Computed values

According to PBEsol+D3, the trigonal Ga2NP(11-20) surface (P3m1, No. 156) (film thickness 7.1 Å) has a calculated band gap of 1.03 eV.